DFT results

* Mg$_3$Zn [P6$_3$/mmc, No. 194]: DFT-r2SCAN B$_0$ 48 GPa
* ZnSiAsP [I2$_1$2$_1$2$_1$, No. 24]: r2SCAN+rVV10 B$_0$ 87 GPa
* KNa$_2$Mg$_2$H$_7$ [I4/mmm, No. 139]: r2SCAN+rVV10 B$_0$ 35 GPa
* Ruddlesden–Popper Sr$_3$Zr$_2$O$_7$ [Cmc2$_1$, No. 36]: DFT-r2SCAN B$_0$ 138 GPa